Computed values

1. Au3Co in Pm-3m: PET-OMat-S (machine-learned potential) (remark: not the ground state) energy of formation 0.21 eV per atom